Task: estimate the HISS result for ScAlSi2 (P-3m1).
Answer: calculated band gap 0.00 eV

Task: estimate the HSE06 hybrid DFT result for ZrTiPd2Cu2Al2 (P-4m2) (uniaxially strained by +2.25% along [001], zero transverse strain).
Answer: calculated band gap 0.00 eV